Computed values

Q: What does PBEsol on r2SCAN+rVV10 geometries give for rock-salt MgO with 2 Ga on Mg sites and 1 Mg vacancy in a 16-formula-unit supercell (lowest-energy config. found, stress = 0, SG I4/mmm, pseudocubic a ≤ b ≤ c) (remark: not checked against measurements)?
A: The site-averaged aa component of the Mg Born effective charge tensor is 1.99 e, the avg. Mg Born effective charge (BEC, bb component) is 1.99 e, the mean Born effective charge Z*_cc of Mg is 1.95 e, the site-averaged aa component of the Ga Born effective charge tensor is 2.83 e, the avg. Ga Born effective charge (BEC, bb component) is 2.83 e and the mean Born effective charge Z*_cc of Ga is 3.43 e.